Calculated properties

## K2Se5 (potassium selenide) (space group C2/m), under 1 GPa
HSE06 hybrid DFT results
calculated bandgap: 1.50 eV

## CsCu2P (space group I41/amd)
B3PW91 results
calculated direct gap Eg,dir: 2.536 eV

## thortveitite-type Sc2Ge2O7, under 9 GPa
DFT-LDA results
volume: 11.4 Å^3/atom

## Nb-Ru compound Nb2Ru (space group P-3m1)
DFT (PBEsol) results
electronic density of states near the Fermi level (within about 0.2 eV): 0.480 states/eV per atom
VRH shear modulus G: 96.49 GPa
Hill-averaged Young's modulus: 254.7 GPa
elastic stiffness coefficient c11: 354.9 GPa
elastic stiffness coefficient c12: 164.9 GPa
elastic stiffness coefficient c13: 184.6 GPa

## Cs2ZnSi (space group Cmcm)
DFT (PBEsol) results
remark: doubtful
electron effective mass: 0.40 m_0

## Cs2KNiF6 (cesium potassium nickel fluoride) (space group Fm-3m)
PET-OMat-S (machine-learned potential) results
vL (polycrystal): 3.483 km s⁻¹
isotropic aggregate VS: 1.822 km s⁻¹
Debye temperature (elastic): 227.5 K

## Pt2Cu3Ga2 (space group R3m)
PET-OMAD-S (machine-learned potential) results
volume: 13.6 Å^3/atom

## HfMoSnS6 (hafnium molybdenum tin sulfide) (space group Cm)
DFT-LDA results
electronic density of states near the Fermi level (within about 0.2 eV): 0.355 states/eV per atom

## Mg-Hf-Ti-Ag compound MgHfTiAg (space group P4mm)
TM results
electronic density of states near the Fermi level (within about 0.2 eV): 0.531 states/eV per atom
⟨vF⟩: 3.640 10⁵ m/s

## Fe-Ni-Au compound FeNi8Au2 (space group C2/m)
MACE-MPA-0 (machine-learned potential) results
formation enthalpy: 0.05 eV/atom

## Sc3As2Se (space group P63/mmc), +3% uniaxial strain along [0001]
PET-OMat-S (machine-learned potential) results
volume: 21.1 Å^3/atom

## Fe-Co-Pt-Ni compound Fe3CoPtNi7 (space group Pmmm), +1% biaxial strain in (001), no Poisson relaxation
HSE12s results
calculated bandgap: 0.00 eV